PBE+D3(BJ) gives a Zn-on-In substitution (Zn_In) (site 2 of 4) in Ga4In4SSe7 (space group P3m1, No. 156) (doped with 25% zinc) (remark: doubtful) a cell spin magnetic moment of 0.143 Bohr magnetons and a highest spin magnetic moment among all atomic sites of 0.022 Bohr magnetons.
DFT (r2SCAN) predicts that a (110)-oriented rutile-type iridium oxide surface (d_slab = 16.0 Å) has a work function φ of 6.02 eV.
DFT-LDA gives CdCuO8SSe (space group Cm, No. 8) a net magnetic moment μ of 0.08 μ_B/atom.
hybrid DFT (HSE06) predicts that the (11-20) surface of SrCeO3 (space group P3m1) (9.6 Å film) has a calculated minimum direct energy gap of 3.581 eV.
GLLB-SC predicts that a sheet of SnGeSe2 (space group P21/m) (1 layer) has a calculated minimum direct energy gap of 1.721 eV.
DFT (PBE) predicts that a Sb-on-Te substitution (Sb_Te) in GeSeSnTe (space group R3m, No. 160) (1/7 substitution) (remark: doubtful) has an energy of substitution of 0.77 eV.
DFT (PBE) predicts that a (11-20)-oriented ilmenite magnesium metastannate surface (d_slab = 8.0 Å) has a conduction band minimum below the vacuum level of 5.41 eV.
WC predicts that Ge2O6Sn (space group C2, No. 5) (remark: doubtful: it includes the strain energy of another functional's geometry) has an enthalpy of mixing ΔH_mix from the R32 end members GeO2 and SnO2 of -5.940 meV per atom.
WC predicts that a (11-20) thin film of barium disilicide (BaSi2) (~10 Å thick, outermost Ba replaced by Sr) has an electronic density of states near the Fermi level (within about 0.2 eV) of 0.340 states/eV per atom.
DFT (PBEsol) predicts that a (11-20)-oriented CuPt-type Ga0.5In0.5As surface (d_slab = 8.3 Å) has a γ_surf of 0.56 J/m^2.
DFT (PBE) gives rhombohedral lithium niobate (space group R3c, No. 161) a static dielectric constant κ of 36.8. In experiments on it, the static permittivity is 28 (single crystal, 298 K, component along modulating field).
DFT (r2SCAN) gives Sn2Pb2SeS3 (space group P4/mmm) (remark: doubtful: it includes the strain energy of another functional's geometry) an E_form of -0.52 eV atom⁻¹.
DFT (PBEsol) gives a (10-10)-oriented NiAs-type scandium monotelluride surface (space group P6_3/mmc, No. 194) (d_slab = 14.0 Å) an electronic density of states near the Fermi level (within about 0.2 eV) of 0.746 states/eV per atom.
AM05 gives Ti3NbSi8 (space group Cm) an electronic density of states near the Fermi level (within about 0.4 eV) of 0.352 states/eV per atom.
DFT (PBEsol) predicts that GaIn2N5Sc2 (space group Cm, No. 8) has an atomic volume of 11.4 A^3/atom.
GW (G0W0@PBE) gives ordered Al0.25In0.75N (space group P-43m, No. 215) a calculated energy band gap of 1.11 eV.
MACE-MPA-0 (machine-learned potential) predicts that an O-on-N substitution (O_N) (next to 1 Ga and 3 In) in ordered In0.5Ga0.5N (space group P3m1, No. 156) (ε_biaxial = +0.75%, strain plane (0001) in the ordered-cell basis, doping level 1/18) has an energy of substitution of -2.79 eV.
DFT (PBEsol) gives a (0001)-oriented β-silicon nitride surface (space group P6_3/m, No. 176) (d_slab = 5.8 Å) a γ_surf of 2.81 J/m^2. Measurements on Si3N4 (phase not stated) find a mean surface energy of 1.8 J/m² (powder, clean, not oxidised).
DFT (PBEsol) gives a (11-20)-oriented Al3As3BiGa surface (space group R3m, No. 160) (d_slab = 6.2 Å) a γ_surf of 0.64 J/m^2.
DFT (PBE) gives BiSb7Te3Se3 (space group Cm) an E_form of -0.13 eV atom⁻¹.
DFT-LDA predicts that a (10-10) slab of rubidium hexafluorostannate (Rb2SnF6) (space group P-3m1, No. 164) (d_slab = 16.1 Å) (remark: doubtful: it includes the strain energy of another functional's geometry) has a γ_surf of 0.27 J/m^2.
LAK predicts that a (001)-oriented monoclinic nickel diphosphide surface (d_slab = 14.5 Å) has a work function φ of 5.08 eV.
DFT (PBEsol) gives a N-on-C substitution (N_C) (site 3 of 3) in ordered Sn0.2Si0.8C (space group I-4m2, No. 119) (1/25 substitution) a calculated max. energy gap near E_F of 0.969 eV and a calculated HOMO-LUMO energy gap ΔE_HL of 0.000 eV.
DFT (r2SCAN) gives a (11-20)-oriented CuPt-ordered In0.5Ga0.5Sb surface (space group R3m, No. 160) (d_slab = 4.5 Å) a VBM depth below vacuum of 5.05 eV.